GGA-PBEsol predicts that Cu4In3Pb3Ti6 (No. 38) (remark: doubtful: the cell and its end members may not have kept one structure) has an excess enthalpy over a mechanical mixture of P-62m Ti3Cu2In3 and P-62m Ti3Cu2Pb3 of -7.852 meV/atom.
PET-OMat-S (machine-learned potential) predicts that Cu4InPb5Ti6 (No. 38) (remark: doubtful: the cell and its end members may not have kept one structure) has an excess enthalpy over a mechanical mixture of P-62m Ti3Cu2In3 and P-62m Ti3Cu2Pb3 of 1.979 meV/atom.